Computed values

InCoMn<sub>2</sub> (Imm2, No. 44), (010) slab, InCoMn2-terminated, with InCoMn2 beneath | r2SCAN | moment within spheres of topmost atoms (Mn) 4.01 μB | moment within spheres of topmost atoms (Co) 1.56 μB
Ti3As (P42/n), (100) surface, ending in Ti over As and Ti | r2SCAN | moment within spheres of topmost atoms (Ti) 0.94 μB